We ran r2SCAN+rVV10 on La2Au2Bi [P4/mbm] and found that its optical reflectivity R at 450 nm is 52 %, its optical reflectivity R at 550 nm is 51 %, its optical reflectivity R at 633 nm is 55 % and its optical reflectivity R at 650 nm is 56 %. When Sc5AgGa4 [P4/mmm] is calculated with r²SCAN, the optical reflectivity R at 450 nm is 54 %, the optical reflectivity R at 550 nm is 56 %, the optical reflectivity R at 633 nm is 57 % and the optical reflectivity R at 650 nm is 57 %.